Simulation summary

[DFT (r2SCAN)] KMnCl3 (Pnma): volume = 24 A^3/atom
[r2SCAN+U] FeLu₂Li₂O₅ (C2/m): formation energy from the elements = -2.9 eV/atom
[optB86b-vdW] cesium tetrachlorogallate (I4̄): net magnetic moment μ = 0.0 μB per atom
[hybrid DFT (HSE06)] ScGa(BO3)2 (R-3): theoretical band gap Eg = 6.5 eV
[DFT (PBE)] cesium hexafluoronickelate(IV) (Fm3̄m): volume = 21 A^3/atom
[r2SCAN+D4] seleninyl bromide (P1̄): formation energy from the elements = -0.4 eV/atom; vs experimental value: SeOBr2 (phase not stated): formation enthalpy -140 kJ/mol (298.15 K)
[DFT (r2SCAN)] Fe₃Ta (P6₃/mmc): D_calc = 11.10 g/cm3, energy relative to competing phases = 214 meV atom⁻¹, cohesive energy of the solid = 5.34 eV/atom, total density of states (TDOS) at EF = 0.67 per eV per atom
[r2SCANh] YPb₂F₇ (P1): volume = 15 A^3/atom
[r2SCAN+rVV10] FeMnSbO₆ (P4₂nm): net magnetic moment μ = 0.0 μB per atom
[DFT (r2SCAN)] ReTa₃ (Fm3̄m): formation energy from the elements = -0.3 eV/atom
[DFT (r2SCAN)] AgCsF₂ (R3̄m): volume = 30 A^3/atom
[DFT (r2SCAN)] Ni2In-type NiMnGe: D_calc = 7.92 g/cm3, cohesive energy of the solid = 4.21 eV/atom, total density of states (TDOS) at EF = 0.466 per eV per atom
[DFT (r2SCAN)] Ag₃Er₃Sb₄ (I4̄3d) (remark: 4f moments left out): net magnetic moment μ = 0.0 μB per atom
[DFT (r2SCAN)] TlMg₅ (Cm), no spin: D_calc = 3.87 g/cm3, cohesive energy of the solid = 1.77 eV/atom, total density of states (TDOS) at EF = 0.37 per eV per atom
[DFT (r2SCAN)] VZr₂NaF₁₁ (C2/m): D_calc = 3.57 g/cm3, energy relative to competing phases = -6 meV atom⁻¹, cohesive energy of the solid = 5.52 eV/atom
[PBEsol+DMFT at 600 K with a fixed double counting, paramagnetic] Zr3Fe (C2/m), double counting: fixed, kelvin: 600: paramagnetic DMFT band gap = 0.0 eV, m*/m_DFT from DMFT = 1.1, γ per formula unit (DMFT) = 13.8 mJ/(mol K²), maximum persistent local moment μ_loc (one Cartesian component, paramagnetic DMFT) = 0.3 μB, maximum instantaneous local moment along a single axis (DMFT) = 1.80 μB
[r2SCAN+rVV10] PtSeS (Pca2₁): net magnetic moment μ = 0.0 μB per atom
[r2SCAN+rVV10] K4MgP2 (R-3m): D_calc = 1.60 g/cm3, cohesive energy of the solid = 2.26 eV/atom
[DFT (r2SCAN)] MoRbAs (P6₃/m): net magnetic moment μ = 0.0 μB per atom
[r2SCAN+U] LiTiCl4 (I-4m2): volume = 22 A^3/atom
[hybrid DFT (HSE06)] Li2CuN (P-3m1): volume = 11 A^3/atom
[r2SCAN+U] PdMnF₄ (Pmmm): net magnetic moment μ = 0.0 μB per atom
[r2SCAN+rVV10] TlBi3O4Cl2 (P4/mmm): net magnetic moment μ = 0.0 μB per atom
[DFT (PBE)] AgMgCe (P6̄2m): D_calc = 5.98 g/cm3, energy relative to competing phases = 19 meV atom⁻¹, cohesive energy of the solid = 2.95 eV/atom, total density of states (TDOS) at EF = 2.41 per eV per atom